Ge3Si (P63mc), (10-10) surface, 13.9 Å film, hydrogen-capped by HSE06@PBE → electron affinity 3.47 eV
(110)-oriented LiGaO₂ surface (P4/mmm, no. 123), 4.2 Å film by r2SCAN → electron affinity 4.33 eV
(112̄0)-oriented InGaAlAs₃ surface (P3m1, no. 156), 8.2 Å film by PBEsol → electron affinity 4.07 eV
ordered Ga₀.₅Al₀.₅P, film with its surfaces parallel to the (112̄0) planes, about 8 Å thick ({110} on the underlying cubic axes), with As for the outermost P by PBEsol → electron affinity 4.26 eV
(112̄0)-oriented 2H-GaAs surface, 10.2 Å film by RPBE → electron affinity 3.54 eV; vs experiment: GaAs (F-43m): electron affinity = 4.05 eV
1T-HfS₂, ultrathin sheet, 1 layer by LDA → electron affinity 5.39 eV
BiSb₃SeTe₅, ultrathin sheet by PBE+D4+SOC → electron affinity 4.56 eV
(010)-oriented Ta₂O₅ surface (Pmmn, no. 59), 19.7 Å film by HSE06@PBE → electron affinity 3.98 eV; vs experiment: Ta2O5 (phase not stated): electron affinity = 3.3 eV
(100)-oriented ordered Ga₀.₅Al₀.₅N surface (Pmn2₁, no. 31), 7.9 Å film by PBE → electron affinity 3.60 eV
ZrS₂, ultrathin sheet by PBEsol → electron affinity 5.35 eV
(101̄0)-oriented ordered Sn₀.₂₅Si₀.₂₅Ge₀.₅ surface (P6₃mc, no. 186), 10.7 Å film, hydrogen-capped by BLYP → electron affinity 3.63 eV
WSeS (C2/m, no. 12), ultrathin sheet, 4 layers by r2SCAN+D3(BJ)-ATM → electron affinity 3.88 eV
(112̄0)-oriented ordered GaP₀.₅Sb₀.₅ surface (P3m1, no. 156), 6.1 Å film by PBEsol → electron affinity 4.73 eV
ordered WTe₁.₅S₀.₅ (Cm, no. 8), ultrathin sheet, 1 layer by LDA → electron affinity 3.96 eV
SiO2 (Pna21), (010) surface, 14.3 Å film by PBE → electron affinity 4.28 eV; vs experiment: SiO2 (amorphous): electron affinity = 0.9 eV (300 K, approximate)
SnPtSe4 (C2/m), sheet, 1 layer by LDA → electron affinity 4.70 eV
LiH (Fm-3m), (110) surface, 18.3 Å film by PBE+D3 → electron affinity 1.38 eV
zinc-blende InSb (F-43m), (110) surface, 6.8 Å film by RPBE → electron affinity 4.17 eV; vs experiment: electron affinity = 4.59 eV (single crystal, (110) face, photoelectric threshold minus gap)
ScGaAl2N4 (P4mm), (110) surface, 4.3 Å film by r2SCAN → electron affinity 2.91 eV
(101̄0)-oriented Mg₂SnS₃ surface (P3̄m1, no. 164), 9.8 Å film by PBEsol → electron affinity 3.36 eV
(100)-oriented In₂O₃ surface (C2/m, no. 12), 5.8 Å film by r2SCAN → electron affinity 5.25 eV; vs experiment: In2O3 (Ia-3): electron affinity = 4.5 eV
(110)-oriented ordered Zr₀.₅Ti₀.₅O₂ surface (C2/m, no. 12), 11.0 Å film by HSE06 → electron affinity 3.19 eV
ordered W₀.₅Mo₀.₅Se₂ (Pmma, no. 51), ultrathin sheet, 1 layer by HSE06@PBE → electron affinity 3.30 eV
InAl2P2As (P3m1), (11-20) surface, 8.0 Å film by LDA → electron affinity 4.33 eV